Calculated properties

surface reaction BH(ads) → B(ads) + H(ads) on Ir(211) by RPBE//rev-vdW-DF2 (remark: not checked against measurements) → reaction energy at infinite separation of the adsorbed species -0.40 eV
HCN* → CN* + H* on Co(0001) by r²SCAN+rVV10//rev-vdW-DF2 (remark: not checked against measurements) → reaction energy at infinite separation of the adsorbed species -0.04 eV
reaction cod* → cyclo[CH2CH2CHCHCH2CHCHCH]* + H* on Si-terminated PtSi(011) (axes b < a < c), cod: 1,5-cyclooctadiene by optB88-vdW//rev-vdW-DF2 (remark: not checked against measurements; the surface itself rearranges) → reaction energy at infinite separation of the adsorbed species -0.38 eV
methylated silica glass (SiCOH) with three Si atoms for every two methyl groups (simulation cell Si<sub>27</sub>C<sub>18</sub>O<sub>45</sub>H<sub>54</sub>), reaction Si-O + NH3 → Si-NH2 + H-O of one molecule with one Si-O bond, for cleavage of one 1.63 Å bond selected for a low transition-state energy, where the attacked Si has 4 O neighbors and the departing O has 2 Si neighbors, with an Si–O–Si angle of 126° by PBE0-D3(BJ) on r²SCAN+rVV10 geometries (remark: the same calculation in r2SCAN+rVV10 missed its lab check on reaction energies; the glass is a bond-switching model) → Δ<sub>r</sub>E relative to the infinitely separated molecule and glass, negative if exoergic 0.06 eV
reaction W((CH3)3CN)2(N(CH3)2)2* + H* → W((CH3)3CN)2(N(CH3)2)* + HN(CH3)2* on Si-terminated tetragonal WSi2(112) by rev-vdW-DF2 (remark: this method puts whole depositions too far uphill) → reaction energy at infinite separation of the adsorbed species -1.04 eV
Si(100)(2×1)-H, one H atop each dimer atom, etch step (*Ge)(*Si)(*SiH)SiH + H(g) → (*Si)(*SiH)SiH2 + *Ge• (H• breaking the Si-Ge back bond, from the Si side; Ge in place of one of the site's Si neighbours), in-plane supercell area: 1.18 nm2 by rev-vdW-DF2//r²SCAN+rVV10 (remark: not checked against measurements) → ΔE<sub>rxn</sub> (separated reactants → product) -1.24 eV
the reaction MoCp2* → Mo(Cp)* + (Cp)* on Si-terminated Mo3Si(110) by r²SCAN+rVV10//rev-vdW-DF2 (remark: this method puts whole depositions too far uphill) → reaction energy at infinite separation of the adsorbed species -1.07 eV
scission of surface-bound CH<sub>3</sub>C(O)<sub>2</sub>CHC(CH<sub>3</sub>)O into surface-bound CH<sub>3</sub>C(CH)O and CH<sub>3</sub>C(O)O on Mo(321) by RPBE//rev-vdW-DF2 (remark: not checked against measurements) → reaction energy at infinite separation of the adsorbed species -0.90 eV
amorphous Si<sub>28</sub>B<sub>24</sub>N<sub>54</sub>C<sub>8</sub>H<sub>10</sub> cell representing SiBCN with 8 at.% H, reaction B-N + H2O → B-OH + H-N of one molecule with one B-N bond, mean from a sample of 3 typical bonds by r²SCAN on r²SCAN+rVV10 geometries (remark: the same calculation in r2SCAN+rVV10 missed its lab check on reaction energies; the glass is a bond-switching model; this glass's gap and easiest reactions may be those of defects; many such bonds gave no path; at some sites the attacked bond doesn't fully break) → Δ<sub>r</sub>E relative to the infinitely separated molecule and glass, negative if exoergic -0.17 eV
a-HfO<sub>2</sub> surface, no adsorbates, ligand transfer O* + TiF4 → O-TiF3* + F*, which hands F to a top Hf atom (originally bonded to 5 O), in-plane supercell area: 1.19 nm2 by ωB97M-V//r²SCAN+rVV10 (remark: not checked against measurements; one patch of a glass that a learned potential made) → ΔE<sub>rxn</sub> (separated reactants → product) -2.32 eV, lowest reaction energy found among the sites, separated reactants to product -3.60 eV
surface reaction Al(CH<sub>3</sub>)F* → Al(CH<sub>3</sub>)* + F* on the Al-terminated γ-TiAl(110) surface by RPBE//rev-vdW-DF2 (remark: this method puts whole depositions too far uphill) → reaction energy at infinite separation of the adsorbed species 0.33 eV
amorphous Si<sub>3</sub>N<sub>4</sub> surface with 4.3 NH<sub>2</sub> nm⁻² and 4.3 NH nm⁻², reaction N-H* + HfCp(NMe2)3 → N-Hf(C5H5)(NMe2)2* + HNMe2 (HfCp(NMe2)3 = (cyclopentadienyl)tris(dimethylamido)hafnium) at a full inhibitor layer of butyltrihydroxysilane (bound by Si(nBu)(OH)3 + NH2* → SiC4H11O3* + NH3; 3.4 per nm²), less one molecule per cell,, 1.16 nm² periodic slab model by rev-vdW-DF2//r²SCAN+rVV10 (remark: not checked against measurements; its edge-sharing tetrahedra may be unusually reactive; one patch of a glass that a learned potential made; the reference layer relaxed to a lower form; the slab has a lower form) → reaction energy from the separated reactants to the adsorbed products 1.35 eV, ΔE<sub>rxn</sub> (separated reactants → separated products) 0.92 eV
decomposition of adsorbed Al(C<sub>2</sub>H<sub>5</sub>)<sub>2</sub>F to adsorbed Al(C<sub>2</sub>H<sub>5</sub>)F and adsorbed C<sub>2</sub>H<sub>5</sub> on Al/Ni-terminated NiAl(110) by r²SCAN+rVV10//rev-vdW-DF2 (remark: this method puts whole depositions too far uphill) → reaction energy at infinite separation of the adsorbed species 0.06 eV
Si0.5Ge0.5(100)-(2×1), with one H on each dimer atom, etch step H(g) → H (on the site's own Si), with the surface's Ge-Si (the named bond) parted (the first reaction of H• near the Si-Ge back bond of (*Ge)2SiH2; once the site has reacted with 1 H2), at a site where one Si atom starts bonded to H at 1.49, H at 1.49, Ge at 2.38, Ge at 2.38 Å, 1.22 nm² cell by RPBE//r²SCAN+rVV10 (remark: not checked against measurements; its electronic state is in doubt; one random arrangement of the alloy) → ΔE<sub>rxn</sub> (separated reactants → product) -1.22 eV
fluorinated (10-10) facet of wurtzite-phase ZnO carrying 11.9 F per square nanometre, ligand transfer F* + GaCl3 → Cl* + GaFCl2, which hands Cl to a top Zn atom (originally bonded to 4 F and 1 O), in-plane supercell area: 1.34 nm2 by r²SCAN+rVV10 (remark: not checked against measurements; a surface atom is also pulled from its site; the surface is metastable, as it has a lower form) → ΔE from separated reactants to adsorbed products, prior to desorption -1.52 eV
CH<sub>2</sub>CH<sub>2</sub>OH* → CH<sub>2</sub>CHOH* + H* on W(110) by rev-vdW-DF2 (remark: not checked against measurements) → reaction energy at infinite separation of the adsorbed species -0.60 eV